Q: What does PBEsol on HSE06 geometries give for Mg on a lattice site adjacent to B on a lattice site in cubic C (Fd$\bar{3}$m) (charge 0, spin 1/2, about Cs symmetry, nucleus: C with 3 C at 1.48 to 1.50 Å and 1 Mg at 1.87 Å, 2.92 Å from the atom with the most spin, mean of 2 alike)?
A: The isotropic ¹³C hyperfine coupling a is 16.0 MHz, the axial ¹³C hyperfine coupling b (A∥ = a + 2b) is 12.5 MHz and the net spin on the atom (in its Voronoi cell) is 0.105 electrons.

Task: estimate the DD-PBE0 on HSE06 geometries result for interstitial Si in 3C-SiC (3C polytype, charge +3, spin 1/2, about C3v symmetry, nucleus: C with 5 Si at 1.82 to 2.02 Å, 1.82 Å from the atom with the most spin) (remark: the cell is far too small for this state).
Answer: isotropic ¹³C hyperfine coupling a 62.4 MHz, axial ¹³C hyperfine coupling b (A∥ = a + 2b) 0.13 MHz and net spin on the atom (in its Voronoi cell) 0.009 electrons

Q: What does DD-PBE0 on HSE06 geometries give for C on O's site next to Ge on Zr's site in monoclinic ZrO2 (P21/c) (charge +1, spin 1/2, on the O site with 4 Zr at a mean 2.21 Å, about C1 symmetry, nucleus: C with 1 O at 1.41 Å, 1 Ge at 1.90 Å and 2 Zr at 2.33 to 2.72 Å, part of the defect and with the most spin) (remark: this charge is never the stable one)?
A: The isotropic ¹³C hyperfine coupling a is 97.0 MHz, the axial ¹³C hyperfine coupling b (A∥ = a + 2b) is 67.5 MHz and the net spin on the atom (in its Voronoi cell) is 0.716 electrons.

Task: estimate the DD-PBE0 on HSE06 geometries result for an O vacancy adjacent to a substitutional C impurity at the O site in ferroelectric orthorhombic HfO$_{2}$ (charge +1, spin 1/2, on the O site with 4 Hf at a mean 2.18 Å and the O site with 4 Hf at a mean 2.18 Å, about C1 symmetry, nucleus: C with 4 Hf at 2.15 to 2.44 Å, part of the defect and with the most spin) (remark: this charge is never the stable one; the electron may be partly the host's own).
Answer: isotropic ¹³C hyperfine coupling a 37.9 MHz, axial ¹³C hyperfine coupling b (A∥ = a + 2b) 57.5 MHz and net spin on the atom (in its Voronoi cell) 0.688 electrons

Q: What does HSE06 give for a substitutional F impurity at the O site adjacent to a substitutional C impurity at the O site in ordered Hf$_{0.5}$Zr$_{0.5}$O$_{2}$ (Pc) (polar orthorhombic phase, Hf and Zr in alternate (001) planes, charge -2, spin 1/2, on the O site with 1 Hf and 2 Zr at a mean 2.11 Å and the O site with 2 Hf and 2 Zr at a mean 2.19 Å, about C1 symmetry, nucleus: C with 2 Zr at 2.09 to 2.15 Å and 2 Hf at 2.12 to 2.14 Å, part of the defect, 4.67 Å from the atom with the most spin)?
A: The isotropic ¹³C hyperfine coupling a is -0.07 MHz, the axial ¹³C hyperfine coupling b (A∥ = a + 2b) is 0.14 MHz and the net spin on the atom (in its Voronoi cell) is 0.000 electrons.

Q: What does PBEsol on HSE06 geometries give for a substitutional C impurity at the N site adjacent to a substitutional C impurity at the B site in h-BN (P6$_{3}$/mmc) (at the measured lattice, charge +1, spin 1/2, about C2v symmetry, nucleus: C with 2 N at 1.36 Å and 1 C at 1.43 Å, part of the defect, 1.43 Å from the atom with the most spin)?
A: The isotropic ¹³C hyperfine coupling a is -15.6 MHz, the axial ¹³C hyperfine coupling b (A∥ = a + 2b) is -1.64 MHz and the net spin on the atom (in its Voronoi cell) is 0.032 electrons.

Q: What does PBEsol on HSE06 geometries give for a substitutional Hf impurity at the Al site adjacent to a substitutional C impurity at the Al site in sapphire (Al$_{2}$O$_{3}$) (charge +1, spin 1/2, about C3 symmetry, nucleus: C with 3 O at 1.39 Å, part of the defect and with the most spin) (remark: this charge is never the stable one)?
A: The isotropic ¹³C hyperfine coupling a is 450 MHz, the axial ¹³C hyperfine coupling b (A∥ = a + 2b) is 69.8 MHz and the net spin on the atom (in its Voronoi cell) is 0.628 electrons.